DFT results

Within LDA, Cu2CdSnTe2S2 (Fmm2) (remark: doubtful: it includes the strain energy of another functional's geometry) is found to have an excess enthalpy over a mechanical mixture of I4̄2m Cu₂CdSnTe₄ and I4̄2m Cu₂CdSnS₄ of 45.00 meV/atom.
Cu4Cd2Sn2Te7S (Cm) was studied in HSE06 (remark: doubtful: it includes the strain energy of another functional's geometry), where its excess enthalpy over a mechanical mixture of I4̄2m Cu₂CdSnTe₄ and I4̄2m Cu₂CdSnS₄ equals 15.78 meV/atom.